DFT results

GaSiSb in I41md
functional: r2SCAN+rVV10
formation energy from the elements: 0.00 eV per atom

Ba5Zr2P3 in P21/c
functional: r2SCAN
magnetization M: 0.04 μB/atom